First-principles data

When rhombohedral Li<sub>2</sub>Mg<sub>3</sub>Si<sub>2</sub> in R3m is calculated with LAK, the formation energy is -0.2 eV/atom. When NaNi4As12 in Im-3 is calculated with r²SCAN, the formation energy is -0.2 eV/atom. When trigonal BaTi(PO<sub>4</sub>)<sub>2</sub> in P-3m1 is calculated with r²SCAN, the magnetization M is 0.0 Bohr magnetons per atom. We ran r²SCAN on the (111) surface of VCoSb in F-43m and found that its surface energy γ is 1.4 J/m². When PtCrO4 in I41md is calculated with r2SCAN+U, the magnetization M is 0.3 Bohr magnetons per atom. When Mg3Cd in P63/mmc is calculated with r2SCAN+rVV10, the V/N is 21 Å^3/atom. We ran r²SCAN on the (0001) rhombohedral La<sub>2</sub>Ni<sub>7</sub> surface and found that its surface energy γ is 1.1 J/m². When the (11-20) hexagonal Ba<sub>3</sub>SnN surface in P6<sub>3</sub>/mmc is calculated with r2SCAN+rVV10, the work function is 2.3 eV.